With G0W0 with spin-orbit coupling, we obtain for Pb3TiO6 in C2/m a calculated band gap of 2.18 eV.
With HSE06 hybrid DFT, we obtain for Bi16SiO19(SO3)7 in P1 a calculated band gap of 3.66 eV.
With r2SCANh, we obtain for Ti2SnO6 in P-31m a calculated band gap of 3.29 eV.
With DD-RSH-CAM with spin-orbit coupling, we obtain for Mg3CdS4 in P-43m a calculated band gap of 4.68 eV.
With DD-r2SCANH, we obtain for Ca11Al14O32 in C2 a calculated band gap of 6.98 eV.
Calculations on Ag2HgSiSeS3 in Cm with DD-RSH-CAM with spin-orbit coupling yield a calculated band gap of 1.67 eV.
Calculations on Li3Ta7O19 in P6_3/m with HSE06 hybrid DFT yield a calculated band gap of 4.44 eV.
Calculations on BaCd(SeO3)2 in Pnma with HSE06 hybrid DFT yield a calculated band gap of 4.64 eV.
With HSE06 hybrid DFT, we obtain for Mn3FeS6 in P1 a calculated band gap of 0.59 eV.
With r2SCAN+rVV10, we obtain for AgHg7Cd24Se32 in P-43m a calculated band gap of 0.00 eV.
With PBE0, we obtain for pyrochlore La2Hf2O7 in Fd-3m a calculated band gap of 6.69 eV. Experimentally, La2Hf2O7 (Fd-3m) has a band gap of 5.6 eV (film, photoconductivity).
Calculations on TaMo in Cmmm with r2SCAN+rVV10 yield a calculated band gap of 0.00 eV.
With HSE06 hybrid DFT, we obtain for rocksalt gallium(III) nitride in Fm-3m a calculated band gap of 1.91 eV. In the lab, GaN (hexagonal, P63mc) shows a band gap of 3.5 eV (0 K).
With HSE06 hybrid DFT, we obtain for L-antimony(III) oxide fluoride in Pnma a calculated band gap of 4.27 eV.
Calculations on ZnIn2GeN4 in I-42m with HSE06 hybrid DFT yield a calculated band gap of 1.52 eV.
Calculations on Ag2MgSiS4 in Pc with r2SCAN meta-GGA yield a calculated band gap of 2.46 eV.